Crystal	Case	Method	Remark	Result
gas-phase proton-transfer reaction Sn(OH)3Cl + H2O → Sn(OH)4 + HCl	-	PW6B95-D3(BJ)//ωB97X-D3(BJ)	-	heat of reaction ΔH at 298 K 59.0 kJ mol⁻¹
yttrium-doped GaAs (F-43m) with a dopant concentration of 3.4×10²⁰ atoms/cm³ (1.56% of the gallium replaced)	neutral dopants arranged periodically, fixed undoped r2SCAN cell, without spin-orbit interaction	r2SCAN meta-GGA	not checked against measurements	conduction-band velocity normalised to the undoped value, after correction for supercell folding, at the energy to which one electron per dopant would fill the band 0.99; Bloch character of the unfolded conduction band at the filling level for one electron per dopant atom 95 %; relative Y weight in conduction-band states at the one-electron-per-dopant filling level 0.8 %; replaced-atom character of the undoped conduction band at the energy corresponding to a filling of one electron per dopant 0.9 %